First-principles data

crystal  case  theory  remark  work function with the adsorbate present [eV]
pristine W(110)  adsorbed product of the step MoO2Cl2 → MoOCl2* + O*, adsorbed at an areal density of 0.88/nm²  r2SCAN on r2SCAN+rVV10 geometries  the product may have lower forms  4.74